First-principles data

transition state for diffusion of O into the Si-terminated hexagonal MoSi2(10-11) surface, the least strongly bound of 9.8 O/nm² adsorbed atoms (7 per cell), the others staying on the surface, on the path between its preferred site in the top 2.15 Å and its preferred site 2.15 to 4.3 Å below the surface / rev-vdW-DF2 (remark: the layer reconstructs the surface, and other reconstructions may be lower) / minimum O–Si interatomic distance: 1.69 Å